Computed values

MACE-MPA-0 (machine-learned potential) predicts that CuNb8Ni3 (C2/m, monoclinic) has a bulk modulus of 181 GPa.

PET-OMat-S (machine-learned potential) predicts that RuSi2Zr2 (Immm, orthorhombic) has a bulk modulus of 166 GPa.

MACE-MPA-0+D3(BJ) (machine-learned potential) gives Ba2Ca2AsBiS (I4mm) a bulk modulus of 36 GPa.

PET-MAD-S 1.6 (machine-learned potential) gives Be2Zn3SSe4 (I-4m2) a bulk modulus of 69 GPa.

MACE-MPA-0 (machine-learned potential) predicts that AuCoS2 (R-3m, rhombohedral) has a bulk modulus of 92 GPa.

DFT (LDA) predicts that AgC2Rb (P4/mmm, tetragonal) has a bulk modulus of 36 GPa.

DFT-PBEsol predicts that AuCuPd6 (P4/mmm, tetragonal) has a bulk modulus of 197 GPa.

SevenNet-0 (machine-learned potential) predicts that Rh4CoAl5 (P4/mmm) has a bulk modulus of 188 GPa.

MACE-MPA-0 (machine-learned potential) predicts that Ca2Ni2O5 (P4/mmm, tetragonal) has a bulk modulus of 114 GPa.

SevenNet-l3i5 (machine-learned potential) predicts that InNi4Si3Y2 (P-4m2, tetragonal) has a bulk modulus of 131 GPa.

SevenNet-l3i5 (machine-learned potential) gives ordered Cd0.2Mg0.8Se0.2Te0.8 (Imm2, orthorhombic) a bulk modulus of 32 GPa.

DFT-PBEsol predicts that CaOSe2Si (P212121, orthorhombic) has a bulk modulus of 30 GPa.

SevenNet-0 (machine-learned potential) gives IrRe3 (Pm-3m, cubic) a bulk modulus of 362 GPa.

MACE-MPA-0 (machine-learned potential) predicts that Ba3PSb2 (P-62m, hexagonal) has a bulk modulus of 31 GPa.

DFT-PBEsol predicts that BiCd2MgSb (Cmc21, orthorhombic) has a bulk modulus of 46 GPa.

MACE-MPA-0 (machine-learned potential) predicts that Al3Co2Pt (Cmmm, orthorhombic) (remark: doubtful: it relaxed to a cell whose proportions differ from the given one's by over 8%) has a bulk modulus of 193 GPa.